Computed values

DFT-PBEsol gives the (001) surface of Zr2ZnC (Cmcm) (4.5 Å film) a calculated band gap of 0.0 eV.
DFT-HSE06 gives the (100) surface of Pt5Al (C2/m) (11.5 Å film) a calculated band gap of 0.0 eV.
HISS predicts that a two-dimensional crystal of MoReSe4 (Pmmn, #59) (1-layer-thick film) has a calculated band gap of 0.0 eV.
DFT-r2SCAN gives Y4AuAl3 (P4/mmm, #123) a calculated band gap of 0.0 eV.
DFT-HSE06 predicts that a (010)-oriented surface of CsAu2P (Cmcm, #63) (14.4 Å slab) has a calculated band gap of 1.7 eV.
HSEsol predicts that the (001) surface of Y2InN (Cmcm) (9.6 Å film) has a calculated band gap of 0.0 eV.
DFT-HSE06 predicts that the (100) surface of CuNb2O6 (P-1) (3.6 Å film) (remark: not the ground state) has a calculated band gap of 3.2 eV. Measurements on bulk CuNb2O6 (phase not stated) find a band gap of 1.9 eV.
sX-LDA predicts that a (001) surface slab of RbAgS3 (around 10 Å in thickness, indices relative to the ordered structure's axes, outermost S exchanged for Te) has a calculated band gap of 2.0 eV.
DFT-HSE06 predicts that a (100)-oriented surface of ScHf2Si2 (P4/mbm, #127) (7.0 Å slab) has a calculated band gap of 0.0 eV.
DFT-HSE06 gives a (001)-oriented surface of Cd2CuP2O8 (P-1, #2) (19.5 Å slab) a calculated band gap of 3.9 eV.
HSEsol gives a (010)-oriented surface of Rb2Au2SeTe (Amm2, #38) (3.5 Å slab) (remark: doubtful: the cells may differ in a second way, such as a distortion that only some of them made, so their differences needn't come from the stated change) a calculated band gap of 2.2 eV.
DFT-HSE06 predicts that CoNi3 (Imm2) has a calculated band gap of 0.0 eV.
DFT-PBEsol gives a (10-10)-oriented surface of Mn3Ga (P6_3/mmc, #194) (13.2 Å slab) (remark: not the ground state; doubtful) a calculated band gap of 0.0 eV. Measurements on bulk Mn3Ga (tetragonal DO22, I4/mmm) find a band gap of 0 eV (a metal, no gap).
DFT-HSE06 predicts that SrSiO3 (strontium metasilicate) (R-3m, #166) has a calculated band gap of 6.5 eV.
DFT-r2SCAN gives Zr3TiNi8 (Immm, #71) a calculated band gap of 0.0 eV.
DFT-HSE06 predicts that Sc3CoIn3Ge2 (P-62m, #189) has a calculated band gap of 0.0 eV.